Calculated properties

orthorhombic ordered Hf0.25Ti0.75O2 (C222), +1.5% [100] uniaxial strain
functional: GFN1-xTB (tight binding)
remark: doubtful
hole effective mass (harmonic mean over directions): 3.749 m₀